First-principles data

cubic CdSe (#216), uniaxially strained by -2.4% along [111], zero transverse strain by PET-OMat-S (machine-learned potential) → E_strain 3.969 meV per atom, uniaxial normal stress (compression negative) -1.799 GPa
cubic InRhMn2 (#216) by HSE06 (remark: not the ground state) → lowest zone-centre optic mode frequency (negative when imaginary) 131.6 cm⁻¹
MnCoNiMg (F-43m) by WC → density of states N(E) averaged over approximately EF ± 0.2 eV 0.521 states/eV per atom, Fermi velocity averaged over the Fermi surface 1.728 10⁵ m/s, DOS spin polarization near EF 59.63 %, max. atomic spin moment ms 2.792 μB
orthorhombic Ca3SrTe2S2 (#65), (001) biaxial strain, ε = -0.75% by AK13 → average ε∞ 4.645, static refractive index n(0) averaged over directions 2.155
monoclinic Ga2Cs2As2O (#12) by HSE06 → ΔHf -0.90 eV per atom
monoclinic SnSi6C (#6), ε_biax = -2.25% in the (100) plane, all other strains zero by HSE06 → calculated electronic band gap 0.00 eV
tetragonal Al2GaAs2Sb (#119), P = 6 GPa by r²SCAN (remark: without LO-TO splitting) → top zone-centre optical mode 402 cm⁻¹
Ba2SrAs2 (P-3m1) by HSE06 (remark: without LO-TO splitting) → top zone-centre optical mode 143 cm⁻¹
tetragonal InAgSe2, (110) biaxial strain, ε = +1.5% by optPBE-vdW → E_strain 2.475 meV per atom, average in-plane stress (tensile positive) 0.920 GPa
tetragonal GaZn2AgO4 (#121) by PBEsol+U (remark: doubtful: the gap is so narrow that the bands may be crossed or inverted) → calculated minimum direct band gap 0.505 eV
monoclinic Ni2As2O7 (#12), P = 15 GPa by PBEsol0 → lowest zone-centre optic mode frequency (negative when imaginary) -132.2 cm⁻¹
trigonal LuY3O6 (#156) by r²SCAN → ΔHf -3.82 eV per atom
monoclinic Sn2Pb4S3Se3 (#12) by HSE12s+SOC → calculated electronic band gap 0.00 eV
hexagonal VWTe4 (#187) by optB86b-vdW → max. atomic spin moment ms 0.879 μB
tetragonal PtNb2 (#129) by HSE06 → density of states N(E) averaged over approximately EF ± 0.4 eV 0.642 states/eV per atom
orthorhombic Pd2NiNb3Ti6 (#65), +2.25% [100]/[001] shear strain by BLYP → calculated electronic band gap 0.00 eV